Computed values

With HSE06, we obtain for Ru_i in c-elemental silicon (in its lowest form at each charge) a change in formation energy at a hydrostatic volume change of -1.5% (charge 0) of 26 meV, a change in formation energy at a hydrostatic volume change of +1.5% (charge 0) of -24 meV, a change in formation energy at -2% biaxial strain in the (001) plane in the most favourable orientation (charge 0) of 37 meV, a change in formation energy at +2% biaxial strain in the (001) plane in the most favourable orientation (charge 0) of -45 meV, a change in formation energy at -1% strain under uniaxial stress along [110] in the most favourable orientation (charge 0) of 9 meV and a change in formation energy at +1% strain under uniaxial stress along [110] in the most favourable orientation (charge 0) of -11 meV.

With r²SCAN, we obtain for an In atom (with a share of the trapped electrons; neighbours O at 2.11, 2.13 and 2.21 Å; nearest metal Zn at 2.53 Å; 1.99 Å from the defect) at an O vacancy (charge 0; the missing O was bonded to 1 In and 2 Zn; nearest metals In at 2.0 Å, Zn at 2.2 Å, Zn at 2.6 Å, Ga at 3.1 Å and Ga at 3.3 Å) in a-InGaZnO4 (low density, 4.75 g/cc) (remark: a learned potential made the glass; includes a lasting rearrangement of the glass) a gain of s electrons in the atom's sphere (relative to the same atom without the defect) of 0.14.

Calculations on the Cl + Zn system (two neutral atoms in free space) (lowest electronic state found, relative to the separate atoms) with scalar-relativistic Hartree-Fock (remark: not checked against measurements) yield an interaction energy (0.2 Å apart) of 9618.6 eV, an interaction energy (0.25 Å apart) of 5984.3 eV, an interaction energy (0.3 Å apart) of 3861.0 eV, an interaction energy (0.35 Å apart) of 2593.8 eV, an interaction energy (0.4 Å apart) of 1819.5 eV and an interaction energy (0.45 Å apart) of 1327.1 eV.

With PBEsol + Landauer transport, we obtain for P in place of Ti at the (131) twin boundary in C54-phase TiSi2 (1.37 solute atoms per nm², with a the shortest axis and c the longest) (remark: the same calculation in r2SCAN missed its lab check on pure metals' clean boundaries; may not be converged) a specific resistance added to the clean boundary's of -0.19 fΩ m², a specific resistance of 1.73 fΩ m², a mean electron reflection probability of 51.9 % and a Landauer conductance per area of 0.2998 ×10¹⁵ S/m².

Calculations on an In atom (bonded to 5 O; to 6 O without the defect; 3.55 Å from the defect) at interstitial H (charge -1; as H on metal; nearest metals In at 1.8 Å, Ga at 2.7 Å, In at 2.8 Å, Ga at 2.9 Å and Ga at 3.1 Å) in amorphous InGaO_x (In/Ga = 1/1) with r²SCAN (remark: such values missed their lab check, which had only other elements; a learned potential made the glass; usually not the lowest form at this charge) yield a quadrupole coupling C_Q of ¹¹⁵In of -319 MHz and a field-gradient asymmetry η of 0.81.

Calculations on a gain peak (mostly the antisymmetric Si-H stretch of SiH2 bonded to Si) in the infrared difference spectrum (after less before, reacting groups only, field normal to the surface, 20 cm-1 line width) of the step Si2H6(g) → Si2H5* + H* (at the two atoms of one dimer (bare Si and bare Si)) on clean Si0.75Ge0.25(001)-2×1 (2.4 nm² cell) with r2SCAN+rVV10 (remark: not checked against measurements; this method's intensities are noisy on Si and Ge, and weak ones by twofold or more; the product may have lower forms) yield an infrared intensity gained (per cell, as that of one line of the same height) of 43 km/mol.

With ωB97X-D3(BJ), we obtain for the GeCl + HCl abstraction channel of the gas-phase H + GeCl2 reaction a reaction entropy at 298 K and 1 bar of 22.8 J/(mol K) and a zero-point contribution to the reaction enthalpy of 14.5 kJ/mol.

With rev-vdW-DF2//r2SCAN+rVV10, we obtain for tricarbonyl(trimethylenemethane)ruthenium adsorbed on a full inhibitor layer of (dimethylamino)trimethylsilane (bound by SiMe3(NMe2) + H* → SiC3H9* + C2H7N; 2.7 per nm²) on amorphous WO3 slab with a surface OH density of 4.1 per nm², modeling the native oxide on tungsten (1.46 nm² cell) (remark: not checked against measurements; one patch of a glass that a learned potential made) a molecular adsorption energy (negative if bound) of -0.42 eV.

Calculations on tetragonal-phase MoSi2(110) / TiN(111) (Ti-terminated) coincidence interface containing interstitial O (one solute atom per 0.71 nm², matched at 4:9 surface cells, rotated by 0.1°, TiN strained by 0.9% and 0.6%) with RPBE (remark: the same calculation in r2SCAN missed its lab check; an idealized interface, with no sites tried inside the TiN; the conductor would break within itself first) yield a Rice-Wang change in the work of separation per solute atom (negative if embrittling) (solute on the TiN fracture surface) of -3.02 eV.

With RPBE//r2SCAN+rVV10, we obtain for benzoic acid adsorbed on TiN (100), bare (1.16 nm² cell) (remark: not checked against measurements) a molecular adsorption energy (negative if bound) of 0.32 eV.

With r2SCAN on r2SCAN+rVV10 geometries, we obtain for the adsorbed product of the step O-WF5* + NH3 → O-WF4(NH2)* + HF (earlier: WF6 binds at O-H and loses F as HF) on α-cristobalite SiO2(101) surface with 4.9 single silanol groups per nm² (coverage 0.61 per nm²) (remark: the product may have lower forms) a shift of the vacuum level by the adsorbate (relative to the adsorbate-free surface) of 0.22 eV.

With r²SCAN, we obtain for an O atom (bonded to 2 In and 1 Ga; 3.24 Å from the defect) at an O vacancy holding two H (charge +2; as one H on metal and a hydroxyl; the missing O was bonded to 2 In and 2 Ga; nearest metals Ga at 1.8 Å, Ga at 2.2 Å, In at 2.4 Å, In at 2.5 Å and Zn at 3.5 Å) in amorphous In-Ga-Zn-O (In:Ga:Zn = 4:2:3) (remark: not checked against measurements; a learned potential made the glass; without the cell's charged background, about 0.2 eV higher per unit of positive charge; with the core hole its sign may differ) an initial-state O 1s binding-energy shift (relative to its element's mean in the defect-free film) of -0.45 eV and an initial-state O 1s binding-energy shift (relative to the same atom without the defect) of 0.18 eV.

Calculations on the reaction O-H* + Hf(NMe2)4 → O-Hf(NMe2)3* + HNMe2 (Hf(NMe2)4 = tetrakis(dimethylamido)hafnium) at a full inhibitor layer of bis(dimethylamino)dimethylsilane (bound by SiMe2(NMe2)2 + H* → SiC4H12N* + C2H7N; 2.0 per nm²) on β-Si3N4(0001) with surface group densities of 6.0 nm⁻² (OH) and 6.0 nm⁻² (NH) (1.50 nm² cell, gas at 10 Pa) with transition-state theory on HSE06-D3(BJ)//r2SCAN+rVV10 (remark: not checked against measurements; a higher saddle may lie on the way; from a constrained structure, not a true saddle; the slab has a lower form; with estimated vibrations) yield a Arrhenius activation energy of the reaction from the adsorbed state (250 °C) of 2.37 eV, a log10 of the rate constant of the reaction from the adsorbed state in s⁻¹ (250 °C) of -10.5 and a log10 of the reaction probability per collision (250 °C) of -24.3.

Calculations on surface decomposition of CH2CN* to CHCN* + H* on the Al termination of RuAl(100) with optB88-vdW//rev-vdW-DF2 (remark: the same calculation in rev-vdW-DF2 missed its lab check) yield an activation barrier from the adsorbed reactant of 1.52 eV.

With r2SCAN ΔSCF on r2SCAN+rVV10 geometries, we obtain for an O atom (in Cl3MoO; bonded to Mo, and to Cu of the surface) of reacted MoOCl4 (split into Cl3MoO (on Cu) and Cl (on Cu)) on adsorbate-free Cu (111) facet (coverage 1.14 per nm²) (remark: not checked against measurements; other products may be lower) a core-level O 1s binding-energy shift (relative to O bonded to Mo in gaseous MoOCl4, after adding the adsorbate-free surface's work function) of -3.66 eV, an initial-state part of the O 1s shift (relative to O bonded to Mo in gaseous MoOCl4, after adding the adsorbate-free surface's work function) of -1.11 eV and a final-state (screening) part of the O 1s shift (relative to O bonded to Mo in gaseous MoOCl4, after adding the adsorbate-free surface's work function) of -2.55 eV.

With B2GP-PLYP-D3(BJ)//ωB97X-D3(BJ), we obtain for NHBr → NBr + H (gas phase) (remark: not checked against measurements) a bond dissociation energy at 0 K of 3.34 eV.

Calculations on a free-standing Hf0.5Zr0.5O2 slab (parent phase: monoclinic P21/c, orientation: (010), cation layers: 6) (Hf and Zr in alternate planes, with 2 HF taken up on each face per 27 Å² cell) with one-shot HSE06 on r2SCAN+rVV10 orbitals and geometries (remark: this method missed its lab check; sensitive to the arrangement of H; the k-mesh can miss a band edge) yield an ionisation energy (from the bulk band edge, mean of both faces) of 8.31 eV.

Calculations on an O atom (bonded to 2 Si at 1.63 to 1.67 Å with an angle of 130°; 3.3 Å from the defect's centre; 1.1 Å into the amorphous SiO2 from the Si/SiO2 interface at the channel's lower face) at a Si dangling bond (backed by three Si) (charge 0; spin moment 1 μB; 0.6 Å into the Si from the Si/SiO2 interface at the channel's lower face) in a stack of HfO2/SiO2 on Si(001) (model 2) with PBEsol ΔSCF on HSE06 geometries (remark: atoms' shifts narrowly missed their lab check; one small model of the interface) yield an initial-state part of the O 1s shift (relative to the mean line inside the amorphous SiO2 on the channel's upper face without the defect) of -0.24 eV and a final-state (screening) part of the O 1s shift (relative to the mean line inside the amorphous SiO2 on the channel's upper face without the defect) of -0.77 eV.

With r2SCAN ΔSCF on r2SCAN+rVV10 geometries, we obtain for a Cl atom (in Cl3Hf; bonded to Hf; one of 2 alike) of the adsorbed product of the step HfCl4 → HfCl3* + Cl* on adsorbate-free Pt (111) facet (coverage 0.94 per nm²) (remark: not checked against measurements; the program warned about the relaxation's electronic state; the product may have lower forms) a core-level Cl 2p3/2 binding-energy shift (relative to Cl bonded to Hf in gaseous HfCl4, after adding the adsorbate-free surface's work function) of -2.42 eV, an initial-state part of the Cl 2p3/2 shift (relative to Cl bonded to Hf in gaseous HfCl4, after adding the adsorbate-free surface's work function) of -0.36 eV and a final-state (screening) part of the Cl 2p3/2 shift (relative to Cl bonded to Hf in gaseous HfCl4, after adding the adsorbate-free surface's work function) of -2.06 eV.

Calculations on an O atom (bonded to 2 Ga and 1 Zn at 1.87 to 1.99 Å) in amorphous Ga-Zn oxide (Ga:Zn = 1:1) (defect-free, quenched sample 1) with r²SCAN (remark: such values missed their lab check; a learned potential made the glass) yield a quadrupole coupling C_Q of ¹⁷O of -4.95 MHz and a field-gradient asymmetry η of 0.89.

With PBEsol + Boltzmann transport, we obtain for B2 IrAl (remark: the same calculation in r2SCAN missed its lab check) an electron mean free path at 295 K, as ρλ over the phonon-limited resistivity of 70.7 nm and a current-weighted electron mean free path at 295 K of 117 nm.

With LAK + Landauer transport, we obtain for the MnP-type NiSi(010) / hcp Ti(0001) junction (listed from the bottom up, matched at 1:4 surface cells, strained by up to 2.7%, each crystal's close-packed rows turned from the last one's by 13°) (remark: the same calculation in r2SCAN missed its lab check on sharp joins of pure metals; an idealized interface; a lower structure may exist) a specific resistance of 6.54 fΩ m², a mean electron reflection probability (incident from the lower NiSi) of 79.1 %, a mean electron reflection probability (incident from the upper Ti) of 81.3 % and a Landauer conductance per area of 0.1225 ×10¹⁵ S/m².

Calculations on polar orthorhombic (Pca21) HfO2 with Zr on 25% of the cation sites (stress-free, one quasi-random Hf24Zr8O64 cell, uniform polarization reversal with the polar and spacer layers swapping roles) with PBEsol (remark: not checked against measurements) yield an energy of the reversed state relative to the start, with the dopants left in place of 0.1 meV per formula unit and a spontaneous polarization (half the charge switched along c) of 54.5 μC/cm².

With rev-vdW-DF2, we obtain for one In atom on free-standing pristine monolayer 1H-TaS2 (at the transition state for passing through) a deformation energy of the sheet of 5.85 eV.